| compound | system | method | remark | result |
|---|---|---|---|---|
| α-cristobalite SiO₂(101) surface with 4.9 single silanol groups per nm² | band of the O-H stretch of OH bonded to Si (one mode per cell) at the reacting site after the step O-H* + Mo(NtBu)2(NMe2)2 → O-Mo(NtBu)2(NMe2)* + HNMe2, cell area 1.6 nm² | r2SCAN+rVV10 | the product may have lower forms | mean internuclear distance r of the bonds taking part in the stretch 0.964 Å; longitudinal interatomic force constant (Cartesian IFC) of the bond 49.0 eV/Å² |
| otherwise H-covered Si(110) | band of the Ge-H stretch of GeH bonded to Si (one mode per cell) at the reacting site after the step GeH3* → GeH* + H2(g) (at two bonded surface atoms (Si-GeH3 and Si-H)), 1.3 nm² cell | rev-vdW-DF2 | the product may have lower forms | mean internuclear distance r of the bonds taking part in the stretch 1.597 Å |